Calculated properties

ωB97M-V/SMD//B3LYP-D4 run on Ge–O scission reaction between H₃PO₄ and a water-solvated germanium silicate cluster (GeF₃-OSi(OH)₃), 3 further explicit waters, etchant at 1 mol/L, associative path (remark: this method missed its lab check) finished: gas-phase electronic contribution to the activation free energy at 25 °C = 33.9 kJ/mol, continuum solvation term of the activation Gibbs energy ΔG‡ at 25 °C = 11.6 kJ/mol, zero-point energy contribution to the Gibbs free energy of activation at 25 °C = 7.4 kJ/mol, ΔH‡_thermal (25 °C, excl. ZPE) = -2.5 kJ/mol, entropic component of the activation free energy (−TΔS, 25 °C) = 4.1 kJ/mol
ωB97M-V/SMD//B3LYP-D4 run on HF-mediated Si–O bond scission in the SiO₂ model cluster SiF₃-OSiH₃ in water, 1 further explicit water, etchant at 1 mol/L, associative path (remark: this method missed its lab check) finished: gas-phase electronic contribution to the activation free energy at 25 °C = 138.9 kJ/mol, continuum solvation term of the activation Gibbs energy ΔG‡ at 25 °C = -132.3 kJ/mol, zero-point energy contribution to the Gibbs free energy of activation at 25 °C = 9.5 kJ/mol, ΔH‡_thermal (25 °C, excl. ZPE) = 0.1 kJ/mol, entropic component of the activation free energy (−TΔS, 25 °C) = 42.2 kJ/mol
ωB97M-V/SMD//B3LYP-D4 run on aqueous-phase scission of the silicon–oxygen bond in SiF₃-OSi(OH)₃ (a molecular model for SiO₂) by the F⁻ ion, 2 further explicit waters, etchant at 1 mol/L, associative path (remark: this method missed its lab check) finished: gas-phase electronic contribution to the activation free energy at 25 °C = 89.3 kJ/mol, continuum solvation term of the activation Gibbs energy ΔG‡ at 25 °C = -44.1 kJ/mol, zero-point energy contribution to the Gibbs free energy of activation at 25 °C = -7.3 kJ/mol, ΔH‡_thermal (25 °C, excl. ZPE) = -6.4 kJ/mol, entropic component of the activation free energy (−TΔS, 25 °C) = 14.6 kJ/mol
ωB97M-V/SMD//B3LYP-D4 run on HF-mediated Ti–O bond scission in the TiO₂ model cluster Ti(OH)F₂-OTi(OH)₃ in water, 3 further explicit waters, etchant at 1 mol/L, a path on which the metal first binds the new group (remark: this method missed its lab check; rough, as its top isn't a saddle; the metal has fewer neighbors than in many solids, so may react far more easily than its film; the metal may hold too few waters; ωB97M-V's barriers on metals are below measured ones; forms with a further bridge, which can be much lower, were left out) finished: gas-phase electronic contribution to the activation free energy at 25 °C = 151.6 kJ/mol, continuum solvation term of the activation Gibbs energy ΔG‡ at 25 °C = -97.3 kJ/mol, zero-point energy contribution to the Gibbs free energy of activation at 25 °C = 5.7 kJ/mol, ΔH‡_thermal (25 °C, excl. ZPE) = -1.3 kJ/mol, entropic component of the activation free energy (−TΔS, 25 °C) = 0.6 kJ/mol
ωB97M-V/SMD//B3LYP-D4 run on H₃PO₄-mediated W–O bond scission in the WO₃ model cluster WO₂(OH)-OWO₂OH in water, no further explicit waters, etchant at 1 mol/L, a path on which the metal first binds the new group (remark: this method missed its lab check; rough, as its top isn't a saddle; the metal has fewer neighbors than in many solids, so may react far more easily than its film; the metal may hold too few waters; ωB97M-V's barriers on metals are below measured ones; forms with a further bridge, which can be much lower, were left out) finished: gas-phase electronic contribution to the activation free energy at 25 °C = 51.1 kJ/mol, continuum solvation term of the activation Gibbs energy ΔG‡ at 25 °C = -16.2 kJ/mol, zero-point energy contribution to the Gibbs free energy of activation at 25 °C = -3.1 kJ/mol, ΔH‡_thermal (25 °C, excl. ZPE) = -0.4 kJ/mol, entropic component of the activation free energy (−TΔS, 25 °C) = 0.4 kJ/mol
ωB97M-V/SMD//B3LYP-D4 run on the aqueous cleavage of the Si-H bond of SiH2(SiH3)-H (a cluster model of silicon) by F⁻ with NH4⁺, 3 further explicit waters, etchant at 1 mol/L, its parts already together, associative path (remark: this method missed its lab check) finished: gas-phase electronic contribution to the activation free energy at 25 °C = -9.6 kJ/mol, continuum solvation term of the activation Gibbs energy ΔG‡ at 25 °C = 62.9 kJ/mol, zero-point energy contribution to the Gibbs free energy of activation at 25 °C = -3.9 kJ/mol, ΔH‡_thermal (25 °C, excl. ZPE) = 2.6 kJ/mol, entropic component of the activation free energy (−TΔS, 25 °C) = 40.0 kJ/mol
ωB97M-V/SMD//B3LYP-D4 run on rupture of the B–O linkage in [BF₃-OSiH₃]⁻, a molecular cluster model of borosilicate glass, on reaction with OH⁻ under aqueous conditions, 3 further explicit waters, etchant at 1 mol/L, direct path with no adduct (remark: this method missed its lab check; continuum solvation is poor at so high a charge) finished: gas-phase electronic contribution to the activation free energy at 25 °C = 407.9 kJ/mol, continuum solvation term of the activation Gibbs energy ΔG‡ at 25 °C = -270.4 kJ/mol, zero-point energy contribution to the Gibbs free energy of activation at 25 °C = 1.9 kJ/mol, ΔH‡_thermal (25 °C, excl. ZPE) = 1.1 kJ/mol, entropic component of the activation free energy (−TΔS, 25 °C) = 50.0 kJ/mol
ωB97M-V/SMD//B3LYP-D4 run on Si–C bond scission in Si(OSiH₃)(OH)₂–CH₃ (low-k SiCOH cluster model) by HF together with H₃O⁺ in water, 3 further explicit waters, etchant at 1 mol/L, its parts already together, associative path (remark: this method missed its lab check) finished: gas-phase electronic contribution to the activation free energy at 25 °C = 59.6 kJ/mol, continuum solvation term of the activation Gibbs energy ΔG‡ at 25 °C = 31.8 kJ/mol, zero-point energy contribution to the Gibbs free energy of activation at 25 °C = 10.8 kJ/mol, ΔH‡_thermal (25 °C, excl. ZPE) = -0.9 kJ/mol, entropic component of the activation free energy (−TΔS, 25 °C) = 56.4 kJ/mol
ωB97M-V/SMD//B3LYP-D4 run on hydrolysis of the Ge–O bond of Ge(OH)₃-OH in aqueous solution, 3 further explicit waters, in pure water, associative path (remark: this method missed its lab check) finished: gas-phase electronic contribution to the activation free energy at 25 °C = -7.7 kJ/mol, continuum solvation term of the activation Gibbs energy ΔG‡ at 25 °C = 7.2 kJ/mol, zero-point energy contribution to the Gibbs free energy of activation at 25 °C = 12.3 kJ/mol, ΔH‡_thermal (25 °C, excl. ZPE) = -5.3 kJ/mol, entropic component of the activation free energy (−TΔS, 25 °C) = 55.0 kJ/mol
ωB97M-V/SMD//B3LYP-D4 run on the aqueous cleavage of the Si-N bond of Si(OPO(OH)2)(OH)2-NHSiH3 (a cluster model of nitride in phosphoric acid) by water (helped by NH3), 3 further explicit waters, etchant at 1 mol/L, associative path (remark: this method missed its lab check; ωB97M-V's Si-N barriers are far below those from measured etch rates) finished: gas-phase electronic contribution to the activation free energy at 25 °C = 107.6 kJ/mol, continuum solvation term of the activation Gibbs energy ΔG‡ at 25 °C = -56.1 kJ/mol, zero-point energy contribution to the Gibbs free energy of activation at 25 °C = 0.7 kJ/mol, ΔH‡_thermal (25 °C, excl. ZPE) = -1.3 kJ/mol, entropic component of the activation free energy (−TΔS, 25 °C) = 2.2 kJ/mol
ωB97M-V/SMD//B3LYP-D4 run on Si-Si bond scission of SiH₃-SiH₃ by water in aqueous solution (silicon cluster model), no further explicit waters, etchant at 1 mol/L, direct path with no adduct (remark: this method missed its lab check) finished: gas-phase electronic contribution to the activation free energy at 25 °C = 177.9 kJ/mol, continuum solvation term of the activation Gibbs energy ΔG‡ at 25 °C = -28.7 kJ/mol, zero-point energy contribution to the Gibbs free energy of activation at 25 °C = 3.0 kJ/mol, ΔH‡_thermal (25 °C, excl. ZPE) = -2.3 kJ/mol, entropic component of the activation free energy (−TΔS, 25 °C) = 24.1 kJ/mol
ωB97M-V/SMD//B3LYP-D4 run on aqueous InF₂(H₂O)-OIn(OH)₂(H₂O) + HF₂⁻ reaction (In–O cleavage, In₂O₃ cluster model), 3 further explicit waters, etchant at 1 mol/L, a path on which the metal first binds the new group (remark: this method missed its lab check; the metal has fewer neighbors than in many solids, so may react far more easily than its film; the metal may hold too few waters; ωB97M-V's barriers on metals are below measured ones; forms with a further bridge, which can be much lower, were left out) finished: gas-phase electronic contribution to the activation free energy at 25 °C = 25.1 kJ/mol, continuum solvation term of the activation Gibbs energy ΔG‡ at 25 °C = 31.3 kJ/mol, zero-point energy contribution to the Gibbs free energy of activation at 25 °C = -8.5 kJ/mol, ΔH‡_thermal (25 °C, excl. ZPE) = 1.7 kJ/mol, entropic component of the activation free energy (−TΔS, 25 °C) = -4.6 kJ/mol